Calculated properties

Crystal, Case, Functional, Vertical rise Δz of Si at 7.9 fs [Å], Vertical rise Δz of Si at 16.46 fs [Å], Vertical rise Δz of Si at 24.56 fs [Å], Vertical rise Δz of Si at 36.2 fs [Å], Vertical rise Δz of Si at 50.89 fs [Å], Vertical rise Δz of Si at 66.29 fs [Å]
"bare CoSi2(111), ending in a Si-Co-Si trilayer", "recoil ejection of Si from the surface, kick along the outward normal to the Si atom, which has 3 Si-Si and 3 Si-Co bonds to the surface and is outermost, 1.10 nm² cell at 0 K, one trajectory after a recoil of 6.962 eV", r2SCAN molecular dynamics, 0.54, 1.07, 1.52, 2.05, 2.58, 3.02